Calculated properties

1. Sr2PtCu (P21/m): r2SCAN mean atomic volume 27.1 Å³/atom
2. MoCoAs (Pnma): r2SCAN mean atomic volume 13.3 Å³/atom
3. Sc8Al24(CN)N31 (P1), spin-unpolarized: r2SCAN mean atomic volume 11.3 Å³/atom
4. BaY2O4 (Pnma): r2SCAN mean atomic volume 15.6 Å³/atom